Calculated properties

With DFT-r2SCAN, we obtain for La3 Mg4 Pt4 (space group Immm) an elastic constant (C44) of 17.4 GPa, an elastic constant (C55) of 16.8 GPa and an elastic constant (C66) of 44.7 GPa.